crystal & system & theory & remark & barrier to jump into a neighbouring Ni vacancy [eV] \\
\hline
Al on Ni's site in amorphous Ni50Zr50 & mean over sites & RPBE on r2SCAN geometries & not checked against measurements; a learned potential made the glass; only 2 sites gave a value; sites were chosen for an easy hop of the host's atom & 0.41 \\